crystal	symmetry	system	functional	remark	result
Sc2Zr3N4	No. 164	-	HISS	doubtful: the average over energy may be far from the value at the Fermi level itself, and can even change the other way	DOS near E_F (about ±0.2 eV) 0.252 states/eV per atom
VW2	I4/mmm	(001) surface, 13.9 Å film	LDA	-	DOS near E_F (about ±0.2 eV) 1.072 states/eV per atom
Ni3Cu4 (001)	No. 12	10.4 Å film	GGA-PBEsol	-	DOS near E_F (about ±0.2 eV) 1.034 states/eV per atom; spin polarisation of the electronic states near the Fermi level -32.99 %; largest on-site spin moment 0.348 μB
BaAg3In	-	(100)-oriented film, about 8 Å thick, with Cu for the outermost Ag	HSEsol+SOC	-	DOS near E_F (about ±0.2 eV) 0.430 states/eV per atom
Ca3Pd2Au	No. 65	-	HSE	-	DOS near E_F (about ±0.2 eV) 0.257 states/eV per atom
Ti2VSi6 (001)	No. 21	12.9 Å film	r²SCAN	-	DOS near E_F (about ±0.2 eV) 0.527 states/eV per atom
ZrPt2Se4Te2	No. 8	two-dimensional structure, 2 layers	optB88-vdW	-	DOS near E_F (about ±0.2 eV) 0.176 states/eV per atom
Au4Si	I-42m	-	MS0	-	DOS near E_F (about ±0.2 eV) 0.115 states/eV per atom
ScVB4	-	(11-20)-oriented film, about 8 Å thick	GGA-PBEsol	-	DOS near E_F (about ±0.2 eV) 0.354 states/eV per atom
MoRu2Ni (100)	No. 44	8.1 Å film	r²SCAN	-	DOS near E_F (about ±0.2 eV) 1.128 states/eV per atom
BaRhB	No. 129	-	LDA	-	DOS near E_F (about ±0.2 eV) 0.598 states/eV per atom
SrRh2Sn2	P4/nmm	(100) surface, 6.8 Å film	optPBE-vdW	-	DOS near E_F (about ±0.2 eV) 0.639 states/eV per atom
Ir2InO6	No. 162	-	GGA-PBEsol	doubtful: the cell's symmetry or starting geometry may have kept it from a lower structure	DOS near E_F (about ±0.2 eV) 0.871 states/eV per atom; spin polarisation of the electronic states near the Fermi level 16.56 %; largest on-site spin moment 0.224 μB
V2Al3 (110)	No. 83	8.5 Å film	HSE	-	DOS near E_F (about ±0.2 eV) 0.410 states/eV per atom
Sc2PdCuAl4	No. 38	-	GGA-PBEsol	-	DOS near E_F (about ±0.2 eV) 0.315 states/eV per atom; Voigt–Reuss–Hill shear modulus 66.35 GPa; isotropic Young's modulus in the Voigt–Reuss–Hill (VRH) scheme 165.6 GPa; Poisson's ratio from the Hill-averaged bulk and shear moduli 0.248; longitudinal acoustic velocity (polycrystalline average) 6.542 km s⁻¹; aggregate shear-wave velocity V_S 3.789 km s⁻¹
BaCu (11-20)	No. 166	8.7 Å film	rev-vdW-DF2	-	DOS near E_F (about ±0.2 eV) 0.690 states/eV per atom